We ran SCAN on NaLiAg2HfS4 (P-42m) and found that its volume per atom is 24.2 Å³ per atom.

When LiScAuGa (F-43m) is calculated with MS2, the volume per atom is 16.1 Å³ per atom.

When Sc$_{3}$Te$_{2}$Se (#164) is calculated with DFT-PBEsol, the volume per atom is 22.8 Å³ per atom.

When Rh$_{3}$Sc$_{2}$Ca (#123) (using the CaSc$_{2}$Pt$_{3}$ cell parameters) is calculated with PET-OMat-S (machine-learned potential) (remark: without LO-TO splitting), the top zone-centre optical mode is 254 cm-1.

We ran Hartree-Fock on ordered CdS$_{0.5}$Te$_{0.5}$ (#156) and found that its calculated bandgap energy is 6.46 eV.

We ran DFT (LDA) on MgLuNO (#123) and found that its average electron effective mass is 0.17 m0.

When NbVN$_{2}$ (#25) is calculated with WC, the density of states within about 0.2 eV of the Fermi energy is 0.138 states/eV per atom.

When BaCdIn3 (I-4m2) (+2% uniaxial strain along [100], other dimensions held) is calculated with PET-MAD-S 1.6 (machine-learned potential), the E(ε) − E(0) is 2.176 meV per atom and the uniaxial stress σ (positive in tension) is 1.217 GPa.

When A15 InNb$_{3}$ (under 6 GPa pressure) is calculated with DFT-r2SCAN, the unit-cell parameter a is 5.248 Å, the crystallographic density D$_{x}$ is 9.043 g/cm3, the mean distance to the closest neighbouring atom is 2.701 Å, the minimum first-shell coordination distance d$_{min}$ of In is 2.934 Å, the maximum first-shell bond length around indium is 2.934 Å and the (V − V$_{0}$)/V$_{0}$ is -3.431 %. Experiment gives InNb3 (Pm-3n) at ambient pressure a = 5.304 Å (annealed).

We ran TASK on ZrCl$_{3}$Br (#31) and found that its calculated bandgap energy is 4.93 eV.

We ran TM on NaCsO (#129) (remark: doubtful: it relaxed to a cell whose proportions differ from the given one's by over 8%) and found that its enthalpy of formation is -1.18 eV/atom.

When potassium tetrachloroplatinate (#123) is calculated with MS2, the calculated bandgap energy is 1.91 eV.

We ran DFT-HSE06 on Zn$_{2}$ScLa (#123) and found that its frequency of the lowest Γ-point optical mode (negative values denote imaginary frequencies) is 91.32 cm-1.

We ran WC on NiScLiSi (#216) ((001) plane strained biaxially by +1.2%) and found that its calculated bandgap energy is 0.69 eV.

We ran DFT-PBEsol on Zn$_{3}$HgMg$_{2}$Se$_{6}$ (#156) and found that its Θ$_{D}$ (elastic) is 223.3 K.

We ran DFT-r2SCAN on silver carbonate (#11) (sheared by +2.25% between the [001] and [010] axes) (remark: without LO-TO splitting) and found that its top zone-centre optical mode is 1516 cm-1.